rev-vdW-DF2 run on gaseous MgC10H23N, the monomer of Mg2(NiPr2)2(tBu)2, corresponding to the crystal of space group P21/c with a primitive cell of 4 formula units finished: permanent electric dipole moment (μ) = 1.10 D
rev-vdW-DF2 run on gaseous Mn(C11H21Si2)2 (C11H21Si2 has SMILES C[Si](C)(C)c1cc[c-]([Si](C)(C)C)c1), corresponding to the crystal of space group P21/c with a primitive cell of 4 formula units finished: permanent electric dipole moment (μ) = 0.92 D, average Mn–C bond length = 2.372 Å
rev-vdW-DF2 run on gaseous Ti(C6H6NO)2(OiPr)2 (C6H6NO has SMILES Cc1cccc([O-])n1), corresponding to the crystal of space group P21/c with a primitive cell of 8 formula units finished: permanent electric dipole moment (μ) = 3.88 D, average Ti–O bond length = 1.914 Å, average Ti–N bond length = 2.242 Å
ωB97X-D3(BJ) run on gaseous W(CH3O)Br4 finished: net dipole moment = 4.28 D
ωB97X-D3(BJ) run on gaseous RhH(Me-amd)(CH3)(CO), Me-amd: N,N'-dimethylacetamidinate finished: net dipole moment = 2.81 D
ωB97X-D3(BJ) run on gaseous Ta(CH3C(O)O)Cl4 finished: net dipole moment = 3.50 D
ωB97X-D3(BJ) run on gaseous Ta(OH)4F finished: net dipole moment = 0.06 D
rev-vdW-DF2 run on gaseous Cr(C6H5Cl)(CO)3 (C6H5Cl has SMILES Clc1ccccc1), from the crystal with space group P212121, 4 formula units per primitive cell finished: permanent electric dipole moment (μ) = 5.39 D, average Cr–C bond length = 2.084 Å
ωB97X-D3(BJ) run on gaseous Sb(N(CH3)2)2I finished: net dipole moment = 2.35 D
rev-vdW-DF2 run on gaseous Mg2(C9H20NSi)4 (C9H20NSi has SMILES C[Si](C)(C)[N-]C1CCCCC1), from the solid, SG P-1, 1 formula unit in the primitive cell finished: permanent electric dipole moment (μ) = 0.92 D, lowest harmonic frequency = 13 cm-1, average Mg–N bond length = 2.069 Å, mean ligand-bridged Mg–Mg distance = 2.887 Å
ωB97M-V without VV10//ωB97X-D3(BJ) run on gaseous Mo(CO)5(NMe3), name: pentacarbonyl(trimethylamine)molybdenum finished: net dipole moment = 6.10 D
ωB97X-D3(BJ) run on gaseous PtH(CH3)2(cod)F, cod: 1,5-cyclooctadiene finished: net dipole moment = 5.33 D